First-principles data

At the r2SCAN+rVV10 level, the (20-1) surface of SrLaO (space group C2/m) (ending in O over SrLa) shows an outer atoms move out from slab middle (O) of -0.02 Å. At the r2SCAN level, a (120) slab of BaNb2O6 (space group Pbam) (half a plane of BaO2 termination above O) shows a surface energy of 0.79 J/m².